Computed values

Measurements on MgCu2 (Fd-3m) find a Debye temperature of 332 K (C15). Within DFT-r2SCAN, cubic Laves phase MgCu2 is found to have a longitudinal speed of sound of 5.15 km/s, a transverse speed of sound of 2.62 km/s and a Debye temperature of 362 K.